| Compound | Space group | System | Functional | Remark | Result | lab value |
|---|---|---|---|---|---|---|
| trigonal GaGeP | P3m1 | - | r2SCAN+SOC | - | volume 21.1 Å³ per atom | - |
| tetragonal Ti3RuZn4 | P4/mmm | - | MACE-MPA-0 (machine-learned potential) | - | elastic constant C44 56.75 GPa; Poisson's ratio (Hill average) 0.300; longitudinal speed of sound in a polycrystal 4.903 km/s; transverse speed of sound in a polycrystal 2.623 km/s; elastic Debye temperature 351.9 K | - |
| triclinic CaLaZnNbO6 | P1 | - | hybrid DFT (HSE06) | without LO-TO splitting | highest zone-center phonon frequency 785 cm⁻¹ | - |
| tetragonal ZrNbAs | I4/mmm | -1.6% biaxial strain in the (001) plane | DFT (r2SCAN) | - | volume 18.1 Å³ per atom | - |
| rhombohedral ordered Ga0.5Al0.5P0.5As0.5 | R3m | - | hybrid DFT (HSE06) | - | computed smallest direct gap 2.124 eV | - |
| monoclinic HgAlTlSnBr4 | Cm | - | PET-MAD-S 1.6 (machine-learned potential) | without LO-TO splitting | highest zone-center phonon frequency 187 cm⁻¹ | - |
| orthorhombic TaNi5 | Cmmm | - | r2SCAN+rVV10 | - | density of states within about 0.2 eV of the Fermi level 0.789 states/eV per atom | - |
| ScRh2NiB | P4/mmm | - | MACE-MPA-0 (machine-learned potential) | - | volume 13.3 Å³ per atom | - |
| orthorhombic ordered Cd0.5Mg0.5S | Pmn21 | -2.4% uniaxial strain along [001] | DFT-PBEsol | without LO-TO splitting | highest zone-center phonon frequency 348 cm⁻¹ | - |
| monoclinic In4Al2AsPSb4 | C2 | - | WC | - | formation energy -0.14 eV per atom | - |
| tetragonal Al2SiSe | I-42d | - | DFT-PBEsol | - | hole mass (harmonic mean over directions) 0.557 m_e; shear modulus (Hill average) 31.24 GPa; Young's modulus (Hill average) 80.45 GPa; elastic constant C11 89.54 GPa; elastic constant C12 51.45 GPa; elastic constant C13 47.82 GPa | - |
| cubic PdAg7 | Fm-3m | - | DFT (LDA) | - | formation energy -0.03 eV per atom | - |
| orthorhombic Mg2ZnO3 | Immm | at 4 GPa | rigid-ion Morse (force field) | - | volume 9.2 Å³ per atom | - |
| orthorhombic Mg2InSc3Cu6 | Immm | - | MS-PBEl | doubtful: it includes the strain energy of another functional's geometry | formation energy -0.27 eV per atom | - |
| hexagonal TaRuCo | P63/mmc | +1.5% uniaxial strain along [0001] | hybrid DFT (HSE06) | - | computed band gap 0.00 eV | - |
| tetragonal Hg2ZnSeTe2 | I-4m2 | - | TASK | - | computed smallest direct gap 0.418 eV | - |
| rhombohedral Ga4Al3PAs6 | R3m | +3% uniaxial strain along [0001], other dimensions held | DFT-PBEsol | without LO-TO splitting | highest zone-center phonon frequency 391 cm⁻¹ | - |
| rhombohedral Ti2CrN | R-3m | - | PET-OMat-S (machine-learned potential) | - | elastic constant C11 313.4 GPa; elastic constant C12 142.1 GPa; elastic constant C13 75.21 GPa; elastic constant C33 295.0 GPa; elastic constant C44 -9.14 GPa | - |
| AuNi5Sn2 | I4/mmm | - | DFT (r2SCAN) | - | formation energy -0.05 eV per atom | - |
| Pb6HgSTe6 | R3m | - | GFN1-xTB (tight binding) | - | shear modulus (Hill average) 43.35 GPa; Young's modulus (Hill average) 112.8 GPa; elastic constant C11 153.0 GPa; elastic constant C12 46.28 GPa; elastic constant C13 83.24 GPa; elastic constant C33 115.7 GPa | - |
| Ba2STe | R3m | - | DD-RSH-CAM | - | computed smallest direct gap 3.142 eV | - |
| ScRh2Ni | P4/mmm | - | PET-OMat-S (machine-learned potential) | - | volume 14.4 Å³ per atom | - |
| tetragonal Ba2CoAgC | P4/mmm | at 1.5 GPa | mBEEF | - | density of states within about 0.2 eV of the Fermi level 0.545 states/eV per atom | - |
| KRb3Pt2H4 | P-4m2 | - | DD-r2SCANH | - | computed smallest direct gap 4.023 eV | - |
| tetragonal MnAg3S4 | I-42m | - | MACE-MPA-0 (machine-learned potential) | - | volume 22.5 Å³ per atom | - |
| cubic BaLaPt4 | F-43m | - | hybrid DFT (HSE06) | - | computed band gap 0.00 eV | - |
| tetragonal RbLiZnS2 | I-4m2 | - | PBEsol+D3(BJ) | - | computed band gap 2.38 eV | - |
| cubic CuLi | Pm-3m | - | hybrid DFT (HSE06) | - | volume 13.1 Å³ per atom | - |
| Ca2VO3 | C2/m | - | DFT-PBEsol | - | bulk modulus 142 GPa | - |
| rhombohedral BaSrPdGa | R3m | at 4 GPa | DFT-PBEsol | - | volume 29.0 Å³ per atom | - |
| B2 PdCu | Pm-3m | at 12 GPa | DFT (r2SCAN) | - | lattice constant a 2.922 Å; density 11.32 g/cm³; mean distance to the nearest neighbour 2.530 Å; shortest distance from Cu to its first shell of neighbours 2.530 Å; longest distance from Cu to its first shell of neighbours 2.530 Å; change in volume -5.765 % | PdCu (B2 (CsCl type), Pm-3m) at ambient pressure: a = 2.989 Å |
| tetragonal BeZnS2 | P-4m2 | at 3 GPa | DFT-PBEsol | - | volume 16.0 Å³ per atom | - |